{"formula": "In-Ga-O in the amorphous phase (In:Ga at. ratio 1:5)", "case": "O atom (bonded to 3 Ga; 2.71 Å from the defect) at an O vacancy (charge +2; the missing O was bonded to 4 Ga; nearest metals Ga at 2.2 Å, Ga at 2.3 Å, Ga at 3.1 Å, Ga at 3.1 Å and Ga at 3.1 Å)", "xc": "LAK on r2SCAN geometries", "remark": "such values missed their lab check; a learned potential made the glass; includes a lasting rearrangement of the glass", "quadrupole coupling C_Q of ¹⁷O [MHz]": 4.32}
{"formula": "amorphous In-Ga-Zn oxide (In:Ga:Zn = 2:1:3)", "case": "O atom (bonded to 2 In and 1 Ga; 2.42 Å from the defect) at an O vacancy with two H 3.6 and 3.9 Å away (charge +2; as one H on metal and a hydroxyl; the missing O was bonded to 1 In and 3 Zn; the metals nearest to the vacant site are Zn at 1.7 Å, Zn at 2.2 Å, Zn at 2.2 Å, In at 2.5 Å and Zn at 3.0 Å)", "xc": "HSE06 on r2SCAN geometries", "remark": "such values missed their lab check; a learned potential made the glass", "quadrupole coupling C_Q of ¹⁷O [MHz]": 5.14}
{"formula": "amorphous Ga-Zn oxide (Ga:Zn = 5:1)", "case": "O atom (bonded to 3 Ga; 2.41 Å from the defect) at interstitial H (charge -1; as H on metal; nearest metals Zn at 1.6 Å, Ga at 1.7 Å, Ga at 3.0 Å, Ga at 3.1 Å and Ga at 3.6 Å)", "xc": "LAK on r2SCAN geometries", "remark": "such values missed their lab check; a learned potential made the glass; usually not the lowest form at this charge", "quadrupole coupling C_Q of ¹⁷O [MHz]": 5.14}
{"formula": "In-Zn-O in the amorphous phase (In:Zn at. ratio 2:1)", "case": "O atom (of a hydroxyl; neighbours In at 2.20 Å (which has 5 O), In at 2.32 Å (6 O), In at 2.41 Å (6 O); H at 1.027 Å; 1.03 Å from the defect) at an O vacancy holding two H (charge +2; as one H on metal and a hydroxyl; the missing O was bonded to 2 In and 2 Zn; nearest metals Zn at 2.2 Å, In at 2.2 Å, Zn at 2.3 Å, In at 2.6 Å and In at 2.9 Å)", "xc": "HSE06 on r2SCAN geometries", "remark": "such values missed their lab check; a learned potential made the glass; includes a lasting rearrangement of the glass; the sign means little, as η is near 1", "quadrupole coupling C_Q of ¹⁷O [MHz]": 3.31, "field-gradient asymmetry η": 0.67}
{"formula": "amorphous In-Ga oxide (In:Ga = 2:1)", "case": "O atom (bonded to 3 In and 1 Ga; 3.12 Å from the defect) at interstitial H (charge +1; as a hydroxyl; nearest metals In at 2.3 Å, Ga at 2.4 Å, Ga at 2.7 Å, In at 3.0 Å and In at 3.2 Å)", "xc": "LAK on r2SCAN geometries", "remark": "such values missed their lab check; a learned potential made the glass; the sign means little, as η is near 1", "quadrupole coupling C_Q of ¹⁷O [MHz]": -2.26}
{"formula": "amorphous In-Ga oxide (In:Ga = 1:2)", "case": "O atom (bonded to 1 In and 2 Ga; 2.63 Å from the defect) at interstitial H (charge -1; as H on metal; nearest metals Ga at 1.5 Å, In at 2.7 Å, Ga at 2.8 Å, Ga at 3.5 Å and Ga at 3.6 Å)", "xc": "HSE06 on r2SCAN geometries", "remark": "such values missed their lab check; a learned potential made the glass; usually not the lowest form at this charge; includes a lasting rearrangement of the glass", "quadrupole coupling C_Q of ¹⁷O [MHz]": 4.93}